- reaction Mo((CH3)3CNH2)N* → MoN* + (CH3)3CNH2* on Mo/N-terminated β-Mo2N(001): harmonic transition-state theory on optB88-vdW//rev-vdW-DF2 (remark: the same calculation in rev-vdW-DF2 missed its lab check on barriers; the saddle has no imaginary mode on a rigid slab; an earlier saddle may be higher; the saddle is mainly another motion than the bond's breaking) log10(k_1/s⁻¹), forward step, T = 200 °C 7.7, log10(k_1/s⁻¹), forward step, T = 300 °C 8.4, log10(k_1/s⁻¹), forward step, T = 400 °C 8.9, log10 of the reverse rate coefficient in s⁻¹ per surface site at 300 °C, for unit coverages of the reacting species 10.3
- α-cristobalite SiO2(101) with 2.4 OSiMe3 and 2.4 OH per nm², O atom (in C3H6O2; bonded to H and C) of reacted EtCOOH (turned into C4H9O2 (with CH3 from the slab, on Si)), coverage 0.61 per nm²: PBEsol ΔSCF on r²SCAN+rVV10 geometries (remark: not checked against measurements; one of several forms of this termination; other products may be lower) core-level O 1s binding-energy shift (relative to O bonded to H and C in gaseous EtCOOH) -2.39 eV
- amorphous In-Ga-Zn oxide (In:Ga:Zn = 1:3:2), O atom (bonded to 1 In, 1 Ga and 1 Zn; 3.24 Å from the defect) at an O vacancy (charge +2; the missing O was bonded to 1 In and 2 Ga; nearest metals Ga at 2.3 Å, In at 2.3 Å, Ga at 2.8 Å, Ga at 3.2 Å and Ga at 3.2 Å): r2SCAN meta-GGA (remark: such values missed their lab check; a learned potential made the glass) C_Q (e²qQ/h) of ¹⁷O 6.19 MHz, quadrupolar asymmetry 0.62
- gas-phase reaction Ru(cymene) + Si(NH2)4 → RuH(NHSi(NH2)3)(cymene), second reactant: a molecular model of an amino group; surface modeled: silicon nitride; cymene: p-cymene: r²SCAN-D4//ωB97X-D3(BJ) (ωB97X-V for some structures) (remark: not checked against measurements; the new group bends back onto the metal, which a surface may not allow) reaction enthalpy ΔH_r (298 K) -229.8 kJ/mol
- monoclinic hafnium(IV) oxide, aluminum-nitrogen pair (AlHf–NO), global-minimum configuration found for each charge state: HSE06 hybrid DFT (remark: not checked against measurements) ΔE_form at ε_vol = -1.5% (hydrostatic), q = +2, E_F at VBM -31 meV, ΔE_form at ε_vol = +1.5% (hydrostatic), q = +2, E_F at VBM 4 meV, E_form(ε_biax = -2%) − E_form(ε_biax = 0), (001) plane, q = +2, E_F = E_V 43 meV, E_form(ε_biax = +2%) − E_form(ε_biax = 0), (001) plane, q = +2, E_F = E_V -208 meV, change in defect formation energy at -1% strain under uniaxial stress along [100], charge state +2, Fermi level at the VBM 28 meV, change in defect formation energy at +1% strain under uniaxial stress along [100], charge state +2, Fermi level at the VBM -40 meV
- cubic diamond (carbon), substitutional scandium (ScC), global-minimum configuration found for each charge state: DD-r²SCAN (remark: the spin is unsure) E(+1/0) - E_VBM 0.97 eV, dε(+1/0)/dP, referenced to the VBM 1 meV/GPa, pressure coefficient of E_C − ε(+1/0) 5 meV/GPa
- amorphous In-Ga-Zn oxide (In:Ga:Zn = 4:2:3), In atom (bonded to 5 O; 3.08 Å from the defect) at interstitial H (charge +1; as a hydroxyl; nearest metals In at 2.6 Å, In at 2.6 Å, In at 2.7 Å, Ga at 2.8 Å and In at 3.0 Å): r2SCAN meta-GGA (remark: not checked against measurements; a learned potential made the glass; without the cell's charged background, about 0.2 eV higher per unit of positive charge; with the core hole its sign may differ) In 1s binding energy shift without final-state effects, relative to the In average in the defect-free film 0.13 eV, ΔE_B(In 1s, initial state) with respect to the same site in the defect-free cell 0.13 eV
- gas-phase reaction InCl2(NMe2) → InCl(NMe2) + Cl: a collision-limit estimate on ωB97M-V//PBE0-D3(BJ) (remark: not checked against measurements) log10 of an upper bound on the high-pressure rate constant in s⁻¹ at 200 °C -22.3, log10 of an upper bound on the high-pressure rate constant in s⁻¹ at 300 °C -15.2, log10 of an upper bound on the high-pressure rate constant in s⁻¹ at 400 °C -10.2
- beta-trisilicon tetranitride, barium at the silicon position (BaSi), under the most favourable growth conditions for the dopant, Δμ_Ba = -2.52 eV and Δμ_Si = -1.6 eV relative to the elemental phases: r²SCAN with HSE06 band edges + a polaron self-interaction correction (remark: not converged with the cell's size; not checked against measurements) ΔE_f(q = -1) with the Fermi energy at the VBM 10.02 eV
- amorphous In-Ga-Zn oxide (In:Ga:Zn = 3:1:2), Zn atom (bonded to 4 O; to 5 O without the defect; 2.69 Å from the defect) at interstitial H (charge -1; as a hydroxyl; nearest metals Zn at 2.3 Å, Ga at 2.4 Å, Zn at 2.7 Å, In at 2.8 Å and Ga at 2.8 Å): r2SCAN meta-GGA (remark: such values missed their lab check; a learned potential made the glass; it may ionize in a larger cell; metals trap two of the electrons, and in HSE06 such forms are almost never as stable as charge +1; includes a lasting rearrangement of the glass) ⁶⁷Zn C_Q 19.5 MHz, quadrupolar asymmetry 0.43
- the reaction AlF* → Al* + F* on Al-terminated Al3Ti(110): optB88-vdW//rev-vdW-DF2 (remark: the same calculation in rev-vdW-DF2 missed its lab check) transition-state energy relative to the adsorbed reactant 0.69 eV, E_TS relative to the gas-phase reactant -1.08 eV
- zinc-blende InP [F-43m], Bi on In's site: DD-RSH-CAM PL band width W(300 K) for hole capture by the 0 state 0.24 eV